r²SCAN ΔSCF on r²SCAN+rVV10 geometries run on clean (101) face of TiO₂ in the anatase structure, N atom (bonded to N, and to Ti of the surface) of intact adsorbed N2O, coverage 0.86 per nm² (remark: less sure, as electrons probably drifted into a level that the hole pulls down) finished: N 1s core ionization energy (relative to the vacuum level of the surface with no adsorbate, calibrated using one experimental peak) = 407.41 eV
PBEsol ΔSCF on r²SCAN+rVV10 geometries run on Si0.5Ge0.5(100), with OH on each dimer's Si and H on its Ge, on alternate sides of the row, N atom (in C11H24N3Zr; bonded to 2 C and Zr; one of 2 alike) of reacted ZrCp(NMe2)3 (turned into C11H24N3Zr (with H from the slab, on O)), coverage 0.82 per nm² (remark: its lab check passed, but had no case like this; one random arrangement of the alloy; other products may be lower) finished: N 1s core ionization energy (relative to the vacuum level of the surface with no adsorbate, calibrated using one experimental peak) = 401.90 eV
PBEsol ΔSCF on r²SCAN+rVV10 geometries run on (101) surface of α-cristobalite SiO₂ bearing 2.4 trimethylsiloxy and 2.4 OH groups per square nanometer, N atom (in a molecule with no bond to the surface; bonded to 2 N; accepting an H bond from O) of intact adsorbed benzotriazole, coverage 0.61 per nm² (remark: its lab check passed, but had no case like this; one of several forms of this termination) finished: N 1s core ionization energy (relative to the vacuum level of the surface with no adsorbate, calibrated using one experimental peak) = 405.61 eV
r²SCAN ΔSCF on r²SCAN+rVV10 geometries run on clean Ir(111) surface, N atom (bonded to C and Ta, and to Ir of the surface) of intact adsorbed Ta(NtBu)(NEt2)3, coverage 0.63 per nm² (remark: its lab check passed, but had no case like this) finished: N 1s BE (vs. EF, one-point calibration to experiment) = 396.83 eV
RPBE ΔSCF on r²SCAN+rVV10 geometries run on clean TiN(100), N atom (in C4H12NSi; bonded to H, C and Si, and to Ti of the surface) of the adsorbed product of the step SiH2(NHtBu)2 → SiH2(NHtBu)* + NHtBu*, coverage 0.86 per nm² (remark: its lab check passed, but had no case like this; the program warned about the relaxation's electronic state; the product may have lower forms; the hole is probably overscreened in this small cell) finished: N 1s BE (vs. EF, one-point calibration to experiment) = 399.72 eV, N 1s binding energy shift relative to the substrate peak = 2.50 eV
r²SCAN ΔSCF on r²SCAN+rVV10 geometries run on fluorinated (-111) surface of monoclinic HfO₂ with 18.3 F atoms per nm², N atom (bonded to H, C and Si; one of 2 alike) of intact adsorbed SiH2(NHtBu)2, coverage 0.76 per nm² (remark: its lab check passed, but had no case like this; the surface is metastable, as it has a lower form; a bond of the surface opens) finished: N 1s core ionization energy (relative to the vacuum level of the surface with no adsorbate, calibrated using one experimental peak) = 403.65 eV
r²SCAN ΔSCF on r²SCAN+rVV10 geometries run on amorphous Si3N4 with 4.3 F and 4.3 NH per nm², surface N atom (bonded to H and Si, and to W of the adsorbate; level with the adsorbate-free surface's top heavy atom) beside reacted WF6 (split into F5W (on N) and F (on Si)), coverage 0.86 per nm² (remark: its lab check passed, but had no case like this; one small patch, and a learned potential made the glass; the surface is metastable, as it has a lower form; other products may be lower) finished: N 1s core ionization energy (relative to the vacuum level of the surface with no adsorbate, calibrated using one experimental peak) = 403.51 eV, N 1s binding energy shift relative to the substrate peak = 0.69 eV, N 1s initial-state shift vs. the substrate line = 0.63 eV, final-state (screening) contribution to the N 1s binding energy shift from the substrate line = 0.06 eV
PBEsol ΔSCF on r²SCAN+rVV10 geometries run on bare Re(0001), N atom (in C2H6N; bonded to 2 C, and to 2 Re of the surface) of the adsorbed product of the step SiMe3(NMe2) → SiMe3* + NMe2*, coverage 0.95 per nm² (remark: its lab check passed, but had no case like this; the product may have lower forms) finished: N 1s BE (vs. EF, one-point calibration to experiment) = 398.72 eV